DFT results

MACE-MPA-0 (machine-learned potential) predicts that a neutral vacant barium site (site 2 of 2) in rhombohedral Ba₂BiNbO₆ in R3 (30-atom host supercell, chemical potentials taken from the elemental phases) has a formation energy of 5.39 eV.
HSE06 hybrid DFT predicts that an antimony-for-phosphorus substitution (next to 4 In) in tetragonal InGaPAs in P-4m2 (site fraction 1/8) (remark: doubtful: it includes the strain energy of another functional's geometry) has a substitution energy of 0.71 eV.